Calculated properties

r2SCAN, with independent particles run on AlGaMg (Pnma, #62) finished: imaginary part of the film's refractive index at 193 nm = 2.16, thin-film refractive index (n) at λ = 193 nm = 0.29
r2SCAN, with independent particles run on Sn4Ag4Ho3 (Immm, #71) finished: imaginary part of the film's refractive index at 193 nm = 1.90, thin-film refractive index (n) at λ = 193 nm = 1.11
r2SCAN with the gap of HSE06, with independent particles run on Zn2SiS4 (I-4, #82) finished: imaginary part of the film's refractive index at 193 nm = 1.60, thin-film refractive index (n) at λ = 193 nm = 2.97
r2SCAN+rVV10 with the gap of HSE06, with independent particles run on K2Si2S5 (C2/c, #15) finished: imaginary part of the film's refractive index at 193 nm = 1.00, thin-film refractive index (n) at λ = 193 nm = 2.46
r2SCAN, with independent particles run on In4ScLa3 (P4/mmm, #123) finished: imaginary part of the film's refractive index at 193 nm = 2.15, thin-film refractive index (n) at λ = 193 nm = 0.88, thickness needed to block 193 nm light to OD 3 = 53 nm
r2SCAN, with independent particles run on SrNi2P4 (Fddd) finished: imaginary part of the film's refractive index at 193 nm = 1.82, thin-film refractive index (n) at λ = 193 nm = 1.97
r2SCAN, with independent particles run on Ga2Au4Na (P2_1/c, #14) finished: imaginary part of the film's refractive index at 193 nm = 1.46, thin-film refractive index (n) at λ = 193 nm = 1.23
r2SCAN+rVV10 with the gap of HSE06, with independent particles run on Ga4Sb3As (I-42m, #121) finished: imaginary part of the film's refractive index at 193 nm = 2.67, thin-film refractive index (n) at λ = 193 nm = 1.09, thickness needed to block 193 nm light to OD 3 = 41 nm
r2SCAN, with independent particles run on Ni7CaO12 (Im-3, #204) finished: imaginary part of the film's refractive index at 193 nm = 1.13, thin-film refractive index (n) at λ = 193 nm = 1.11, thickness needed to block 193 nm light to OD 3 = 98 nm
r2SCAN, with independent particles run on Fe5Ge (P-3m1, #164) finished: imaginary part of the film's refractive index at 193 nm = 1.67, thin-film refractive index (n) at λ = 193 nm = 1.74
r2SCAN, with independent particles run on IrUSi (Pnma, #62) finished: imaginary part of the film's refractive index at 193 nm = 2.08, thin-film refractive index (n) at λ = 193 nm = 1.87, thickness needed to block 193 nm light to OD 3 = 51 nm
r2SCAN+U+rVV10 with the gap of HSE06, with independent particles run on Cs2S (Pnma, #62) finished: imaginary part of the film's refractive index at 193 nm = 0.95, thin-film refractive index (n) at λ = 193 nm = 1.62